AsO4PbRb [P2_1/m, #11] / r2SCAN / electron mass (along a): 0.49 m_e / electron mass (along b): 0.69 m_e